First-principles data

HSE06 gives Zn2InSb2 (I4/mmm) (-1.2% biaxial strain in the (110) plane) a volume of 25.2 Å³ per atom.
r²SCAN gives HfFeRhAl (F-43m) a volume of 14.3 Å³ per atom.